Calculated properties

compound, case, functional, remark, result
clean Ru(0001) surface, "reaction HfCp(NMe2)3 → C11H22HfN3* + H* (by C-H scission; HfCp(NMe2)3 = (cyclopentadienyl)tris(dimethylamido)hafnium) at a full inhibitor layer of 1-octanethiol (bound by OctSH → C8H17S* + ½ H2; 5.7 per nm²), supercell area 1.57 nm², p_gas = 10 Pa", transition-state theory on r2SCAN+rVV10, "not checked against measurements; from a constrained structure, not a true saddle; the final products' energy is unknown; the inhibitors move aside, over an unknown barrier; with estimated vibrations", "log10 of the site-normalised net rate (s⁻¹) at 150 °C, parallel reactions not considered -88.0; log10 of the site-normalised net rate (s⁻¹) at 250 °C, parallel reactions not considered -72.5; log10 of the site-normalised net rate (s⁻¹) at 350 °C, parallel reactions not considered -62.0"
amorphous HfO2 with 6.7 F per nm², "bis(ethylcyclopentadienyl)ruthenium adsorbed on a full inhibitor layer of aniline (bound by aniline → aniline*; 3.3 per nm²), less one molecule per cell,, 1.19 nm² cell", transition-state theory on rev-vdW-DF2//r2SCAN+rVV10, not checked against measurements; one patch of a glass that a learned potential made; the slab has a lower form; with estimated vibrations, kB T² d ln k_des/dT for molecular desorption at 250 °C 0.86 eV; decadic logarithm of the molecular desorption rate constant in s⁻¹ at 150 °C 8.0; decadic logarithm of the molecular desorption rate constant in s⁻¹ at 250 °C 10.0; decadic logarithm of the molecular desorption rate constant in s⁻¹ at 350 °C 11.3